Computed values

wurtzite GaN (space group P63mc), B on Ga's site, charge +1, spin 1/2, about C3v symmetry, nucleus: Ga with 4 N at 1.95 Å, 2.96 Å from the atom with the most spin; hybrid DFT (HSE06) (remark: the isotropic part lacks core polarization); ⁶⁹Ga isotropic hyperfine coupling -5.49 MHz; anisotropic part (A∥ − a_iso)/2 of the ⁶⁹Ga hyperfine interaction 0.33 MHz